Within revTPSS, Ti2PBr [P-6m2] is found to have a mean atomic volume of 16.5 A^3/atom.
A sheet of MoSSe (bilayer, 0° twist, Se atop Mo) was studied in PBEsol (remark: doubtful), where its electron affinity χ equals 5.15 eV.
Hf₂CN [#123] (3/3 SL) was studied in vdW-DF-cx (remark: doubtful: the k-mesh, or the interpolation on it, may be too coarse), where its DOS near E_F (about ±0.4 eV) equals 0.227 states/eV per atom.
W4S4Se3Te [Pm] was studied in rSCAN, where its harmonic mean of the directional hole effective masses equals 0.814 m₀.